Computed values

Calculations on normal spinel MgAl2O4 (-4.5% [111] uniaxial strain) with r2SCAN meta-GGA yield an energy relative to the unstrained cell of 23.20 meV/atom and a uniaxial stress, positive in tension of -17.15 GPa. With HSE06 hybrid DFT, we obtain for Ti2C [R-3m] (remark: doubtful: it includes the strain energy of another functional's geometry) an energy of formation of -0.77 eV per atom.